| crystal | case | functional | remark | C_Q(²H) [MHz] | EFG tensor asymmetry |
|---|---|---|---|---|---|
| amorphous InGaZnO4 (a-InGaZnO4) | H atom (of a hydroxyl; nearest O at 0.979 and 2.01 Å; its O has Zn at 1.91 Å (which has 4 O), Ga at 2.13 Å (5 O), In at 2.31 Å (6 O)) at interstitial H (charge +1; as a hydroxyl; nearest metals Zn at 2.2 Å, In at 2.5 Å, In at 2.6 Å, Ga at 2.6 Å and In at 2.7 Å) | HSE06 on r2SCAN geometries | such values missed their lab check, which had only other elements; a learned potential made the glass | 0.254 | 0.03 |